amorphous InGaZnO_x (In/Ga/Zn molar ratio 2/2/1), O atom (bonded to 1 In and 2 Zn; 2.73 Å from the defect) at interstitial H (charge -1; as a hydroxyl; nearest metals Ga at 2.4 Å, Zn at 2.4 Å, Ga at 2.6 Å, In at 2.8 Å and Zn at 2.9 Å) by LAK on r2SCAN geometries (remark: such values missed their lab check; a learned potential made the glass; it may ionize in a larger cell; metals trap two of the electrons, and in HSE06 such forms are almost never as stable as charge +1) => C_Q(¹⁷O) 4.75 MHz
a-Ta2O5 (4.7 OH/nm²), reaction O-H* + Hf(NMe2)4 → O-Hf(NMe2)3* + HNMe2 (Hf(NMe2)4 = tetrakis(dimethylamido)hafnium) at a full inhibitor layer of ethanol (bound by EtOH + OH* → C2H5O* + H2O; 4.7 per nm²), less one molecule per cell,, A = 1.27 nm² per cell by r2SCAN+rVV10 (remark: not checked against measurements; one patch of a glass that a learned potential made; the slab has a lower form) => reaction energy before product desorption, relative to the separated reactants -2.18 eV, reaction energy between isolated reactants and isolated products -1.93 eV
gas-phase dissociative electron attachment e⁻ + 4-NCC6H4NH2 → C7H5N2⁻ (SMILES N#Cc1ccc([NH])cc1) + H, parent molecule: 4-aminobenzonitrile by ωB97M-V//ωB97X-D3(BJ) (remark: not checked against measurements) => 0 K thermochemical limit for the reaction 1.55 eV
Pbcn ZrO2 (100) slab in vacuum (6 cation layers), ε∥ = +1.5% (biaxial), both faces clean, (hkl) in the 5.0 × 5.6 × 5.2 Å setting by HSE06 on r2SCAN+rVV10 geometries (remark: not checked against measurements; the Pbcn crystal isn't quite a minimum) => E_surf (mean of both faces, relative to the equally strained crystal) 1.8 J m⁻², relative energy (unstrained monoclinic P21/c bulk taken as zero) 657.5 meV per cation, abs. face-to-face vacuum-level offset 0.00 eV
the gas-phase reaction Pd(iPr-amd)2 + H2O → Pd(OH)(iPr-amd) + HiPr-amd, iPr-amd: N,N'-diisopropylacetamidinato by ωB97M-V//PBE0-D3(BJ) (remark: not checked against measurements; the saddle lies below the separated products; the barrier from the reactants' complex may be much higher) => one-step barrier height in enthalpy at 298 K with respect to the free reactants 27.3 kJ mol⁻¹, single-step activation free energy from separated reactants at 298 K and 1 bar 74 kJ mol⁻¹, single-step activation free energy from separated reactants at 500 K and 1 bar 105 kJ mol⁻¹, single-step activation free energy from separated reactants at 700 K and 1 bar 136 kJ mol⁻¹
amorphous In-Ga oxide (In:Ga = 2:1), In atom (neighbours O at 2.11, 2.13, 2.15, 2.17 and 2.26 Å; nearest metal In at 3.16 Å; 4.7 Å from the defect) at an O vacancy (charge +1; the missing O was bonded to 3 In and 1 Ga; nearest metals In at 1.9 Å, In at 2.1 Å, Ga at 2.2 Å, In at 2.7 Å and Ga at 3.3 Å) by LAK on r2SCAN geometries (remark: a learned potential made the glass; this form is never the stable one in HSE06) => l = 0 component of the spin population in the atom's PAW augmentation sphere 0.001 electrons, p-electron spin moment of the atom within its PAW sphere 0.001 electrons, local d spin magnetization in the PAW sphere 0.000 electrons
a-InGaZnO4 at a low density of 5.53 g/cm³, O atom (bonded to 2 In and 1 Ga; 3.51 Å from the defect) at interstitial H (charge +1; as a hydroxyl; nearest metals Ga at 2.4 Å, In at 2.7 Å, Ga at 2.8 Å, Zn at 2.9 Å and Ga at 2.9 Å) by DFT (r2SCAN) (remark: not checked against measurements; a learned potential made the glass; without the cell's charged background, about 0.2 eV higher per unit of positive charge; with the core hole its sign may differ) => O 1s binding energy shift without final-state effects, relative to the O average in the defect-free film 0.12 eV, initial-state contribution to the O 1s binding energy shift, referenced to the same atom with no defect present 0.07 eV
O vacancy with added H near the amorphous Al2O3/amorphous InGaZn4O7 interface, within non-crystalline Al2O3, 0.7 Å from interface no. 1 by TASK (remark: one site in one model; one charge is only metastable; the passivant doesn't stay bonded at the defect; includes a wider rearrangement of the stack; its depth differs with its charge; the same calculation in HSE06 missed its lab check) => thermodynamic transition level ε(+3/+2) relative to the valence band maximum of amorphous InGaZn4O7 4.07 eV, thermodynamic transition level ε(+2/+1) relative to the valence band maximum of amorphous InGaZn4O7 -0.07 eV
interstitial Co in amorphous HfO2, charge q = +2, EF − E_VBM = Eg/2, mean of the per-cell minimum-energy sites by DFT (r2SCAN) (remark: not checked against measurements; a learned potential made the glass) => formation energy with μ_Co = E(bulk Co) 0.80 eV, solution energy relative to a free cobalt atom -3.83 eV
H-covered Si(001)-2×1, strained by +3.0% in its plane, reaction H(g) + H* → H2(g) (abstraction by a radical) at a surface Si atom, 2.51 nm² cell by rev-vdW-DF2//r2SCAN+rVV10 (remark: not checked against measurements) => energy of the separated products relative to the separated reactants -1.30 eV, reaction energy to the adsorbed product state, referenced to the separated reactants, before desorption -1.34 eV, desorption energy of the gaseous product 0.03 eV
gas-phase dissociation TiH3(SH)⁺ (rearranged) → TiH2(SH)⁺ (rearranged) + H by ωB97M-V//ωB97X-D3(BJ) (remark: not checked against measurements; unsure, as CCSD(T) disagrees) => fragmentation energy at 0 K 1.86 eV
a-Al2O3 (7.2 OH/nm²), reaction [C6H6N]* + MoCl5 → Cl* + [C6H6N]MoCl4 at a full inhibitor layer of aniline (bound by aniline + OH* → C6H6N* + H2O; 4.5 per nm²), less one molecule per cell,, A = 1.11 nm² per cell by r2SCAN+rVV10 (remark: not checked against measurements; from a constrained structure, not a true saddle; one patch of a glass that a learned potential made; the slab has a lower form) => ETS − E(separated reactants) -0.47 eV, reaction barrier from the adsorbed state 0.28 eV